| Compound | Symmetry | Case | Method | Result |
|---|---|---|---|---|
| BaMgIn3 | - | (100) film, about 7 Å thick, with Ga for the outermost In | PBEsol | electron work function 3.25 eV |
| Ni6Ti5Mg | C2/m, #12 | silver-on-titanium substitution (Ag_Ti) (site 2 of 3), 1 out of 10 | r2SCAN | ΔE_sub 0.46 eV |